DFT results

Mg/Ti co-doped rocksalt AlN with 16.7% Mg and 16.7% Ti on the cation sites, stress-free, one quasi-random Al32Mg8Ti8N48 cell | r2SCAN+rVV10 | effective coordination number (ECN) of N: 5.9 | average bond length of N: 2.053 Å
gas-phase reaction Si(OCH3)3(CH2CH2CH3) + Si(NH2)4 → Si(NH2)3(NHSi(OCH3)2(CH2CH2CH3)) + CH3OH, second reactant: a molecular model of an amino group; surface modeled: silicon nitride | r2SCAN-D4//ωB97X-D3(BJ) (remark: not checked against measurements) | Δ_rH(298 K): 32.0 kJ/mol